Computed values

Within a mean-field microkinetic model on optB88-vdW//rev-vdW-DF2 (worse than guessing on published processes), Ir thermal ALD (CpIr(C2H4)2/purge/CH₃OH/purge) on Ir(100) (doses: 10 Pa for 2 s then 100 Pa for 10 s, with 5 s purges) (remark: this model missed its lab check; the model has no sink for the precursor's carbon, so any that stays limits growth; no growth of Ir, with solid C favoured; that may be false, as this functional puts deposition too far uphill) is found to have a net per-cycle Ir growth at 100 °C of 0.00 atoms/nm², a net per-cycle Ir growth at 200 °C of 0.00 atoms/nm², a net per-cycle Ir growth at 300 °C of 0.00 atoms/nm² and a net per-cycle Ir growth at 400 °C of 0.00 atoms/nm².